* MnFe2In3 (P4/mmm, #123): PET-OMat-S (machine-learned potential) (remark: not the ground state) formation energy 0.3 eV/atom